Simulation summary

1. cubic Ba6N2BiAs [Fm-3m]: PET-MAD-S 1.6+D3(BJ) (machine-learned potential) formation energy -1.03 eV/atom